According to r²SCAN+D4, phosphorus substituting for sulfur in AlCuSSe [I2_12_12_1] (on 1 of 8 sublattice sites) has a M_tot per cell of 1 μ_B and a maximum site-projected spin moment of 0.173 μ_B. According to GGA-PBEsol, tin substituting for arsenic (5-fold site) in Pd4La2As3Te [C222] (on 1 of 9 sublattice sites) has an average DOS within approximately ±0.4 eV of the Fermi level of 0.451 states/eV per atom. According to HSE06 hybrid DFT, cesium rubidium magnesium phosphide (Cs3RbMg4P4) [I4mm] has a conduction-band effective mass of 0.28 m_0. According to r2SCAN meta-GGA, rhodium substituting for platinum in intermetallic PtNi3CuAl3 [P4mm] (on 1 of 4 sublattice sites) has an a-axis length of 2.898 Å, a lattice constant c of 11.52 Å, an average bond length at the dopant site (14 nearest neighbors) of 2.727 Å and a change in average atomic volume of -0.409 %. According to MACE-MPA-0 (machine-learned potential), neutral strontium on the calcium site in MgCaSrPAs [Cmc2_1] (60-atom cell, μ_i = μ_i(pure element)) has a formation energy E_f of 0.28 eV. According to MACE-MPA-0 (machine-learned potential), VMoRu [P4/nmm] has an average volume per atom of 14.5 Å³/atom. At the HSE06 hybrid DFT level, vanadium substituting for hafnium in hafnium titanium niobium nitride (HfTi4NbN6) [P4mm] (on 1 of 4 sublattice sites) shows an average DOS within approximately ±0.4 eV of the Fermi level of 0.309 states/eV per atom. At the AM05 level, intermetallic NbPt12Zn3 [P4/mmm] shows an average DOS within approximately ±0.4 eV of the Fermi level of 0.674 states/eV per atom. At the mBEEF level, L12 Rh3Ti shows an average DOS within approximately ±0.4 eV of the Fermi level of 0.809 states/eV per atom. At the r²SCAN+SOC level, the (101) surface of Mg2Au2Ag [P4/mbm] (11.9 Å film) shows a vacuum work function of 3.79 eV. At the r2SCAN meta-GGA level, intermetallic SrPdAg4 [P-6m2] shows an a-axis length of 5.611 Å and a lattice constant c of 4.582 Å. At the optB86b-vdW level, the (10-10) surface plane of yttrium nickel aluminum germanide (Y3NiAl3Ge2) [P-62m] (6.0 Å slab) shows a theoretical bandgap of 0.00 eV. At the r²SCAN+D4 level, BiSr4SbO [Cmcm] (remark: doubtful: it includes the strain energy of another functional's geometry) shows a mixing energy relative to Sr4Bi2O and Sr4Sb2O in the I4/mmm structure of 0.578 meV atom⁻¹. At the HSE06 hybrid DFT level, a (11-20)-oriented SnPbPo2 surface [R-3m] (6.9 Å slab) (remark: doubtful: it includes the strain energy of another functional's geometry) shows a surface energy of 0.41 J m-2. According to HSE06 hybrid DFT, the (001) surface of Ti3Ni [Cmcm] (6.1 Å film) has a vacuum work function of 3.98 eV. According to HISS, a (110)-oriented intermetallic Pd3NiCu2 surface [P4/mmm] (4.1 Å slab) has an average DOS within approximately ±0.2 eV of the Fermi level of 0.254 states/eV per atom, a spin polarization near E_F of -34.53 % and a maximum site-projected spin moment of 1.692 μ_B.